Within r²SCAN+U, Sr3CrTi2O9 (C2/m) (remark: without LO-TO splitting) is found to have a highest optical phonon frequency at Γ of 830 cm⁻¹.

Na2CuScF7 (Pnma) was studied in r²SCAN (remark: without LO-TO splitting), where its highest optical phonon frequency at Γ equals 582 cm⁻¹.